First-principles data

ScInGaN3 [P3m1, trigonal] (+1.5% uniaxial strain along [0001]) was studied in TM, where its volume equals 11.3 Å3/atom. Within HSE06, Au3GaBi2 [I4/mmm, tetragonal] is found to have an E_form of 0.04 eV/atom. MgRh2B2 [I4/mmm, tetragonal] was studied in r2SCAN, where its ρ0 × λ (∥ c) equals 35.90 10⁻¹⁶ Ω m². Within MACE-MPA-0 (machine-learned potential), CaRhP [I41md, tetragonal] is found to have a G_Hill of 31.07 GPa, a Young's modulus E in the Hill approximation of 83.93 GPa, an elastic stiffness c11 of 126.8 GPa, an elastic stiffness c12 of 58.76 GPa, an elastic stiffness c13 of 82.53 GPa and an elastic stiffness c33 of 159.8 GPa. Within r2SCAN, HfZr2MoN4 [I4/mmm, tetragonal] is found to have an E_form of -1.50 eV/atom. Within r²SCAN+rVV10, AgZn2InSe4 [I-42m, tetragonal] is found to have a theoretical band gap of 0.95 eV. ordered Zn0.5Cd0.5At2 [P2221, orthorhombic] was studied in DD-RSH-CAM, where its theoretical band gap equals 3.20 eV. Within PET-OMAD-S+D3(BJ) (machine-learned potential), Sr2SCl2 [R-3m] is found to have a volume of 27.5 Å3/atom. Within PET-OMAD-S+D3(BJ) (machine-learned potential), In2Ga4NP4As [P1, triclinic] (+0.5% biaxial strain in the (100) plane) is found to have a lowest zone-center optical phonon frequency (negative if imaginary) of 60.25 cm⁻¹. Ag3In2GaO6 [C2/m, monoclinic] was studied in r²SCAN+D4, where its volume equals 13.6 Å3/atom. Ge3Si2 [R-3m] was studied in PET-OMAD-S (machine-learned potential) (remark: without LO-TO splitting), where its ω_max(Γ) equals 471 cm⁻¹. AgHgSc2Au4Si4 [Imm2] was studied in HSE06, where its volume equals 18.0 Å3/atom.